The (10-2) surface of BaCaVO(PO4)2 (space group P21/c) (ending in Ba over O) was studied in r2SCAN+U, where its surface relaxation Δz of the outer Ba atoms (relative to the slab center, outward positive) equals -0.38 Å. Within DFT-r2SCAN, the (100) surface of Pt2Al (space group Pnma) (ending in Al over Pt) is found to have a WF of 4.83 eV.